Calculations on ordered Al₁.₅Ga₀.₅NAs [#38] with r²SCAN+rVV10 (remark: doubtful: it includes the strain energy of another functional's geometry) yield an enthalpy of formation of -0.63 eV atom⁻¹.

With rSCAN, we obtain for AcAg₂BSe₄ [#23] (remark: doubtful: it includes the strain energy of another functional's geometry) an enthalpy of formation of -0.85 eV atom⁻¹.

With DFT (LDA), we obtain for SrPbHf₂O₆ [#44] (remark: doubtful: it includes the strain energy of another functional's geometry) an enthalpy of formation of -3.33 eV atom⁻¹.

With MS1, we obtain for Pd₂Au₇ [#162] an enthalpy of formation of -0.06 eV atom⁻¹.

With DFT (LDA), we obtain for Ca₄BiTe₂I [#139] an enthalpy of formation of -1.58 eV atom⁻¹.

Calculations on Cs₂MoOBr₅ [#107] with DFT-PBEsol yield an enthalpy of formation of -1.49 eV atom⁻¹.

Calculations on Hf₂N₂Se [#194] with DFT-HSE06 (remark: doubtful: it includes the strain energy of another functional's geometry) yield an enthalpy of formation of -1.79 eV atom⁻¹.

Calculations on RbCuSeTe₂ [#15] with MACE-MPA-0 (machine-learned potential) yield an enthalpy of formation of -0.40 eV atom⁻¹.